Calculated properties

Within r²SCAN, a Ga atom (bonded to 4 O at 1.83 to 1.88 Å) (the lower in coupling of 2 such) in a-InGaZnO₄ (cooling rate 3 K/ps) (quenched structure 8, no defects) (remark: such values missed their lab check; a learned potential made the glass) is found to have a nuclear quadrupole coupling constant C_Q of ⁷¹Ga of -15.5 MHz and a quadrupole asymmetry parameter η of 0.87.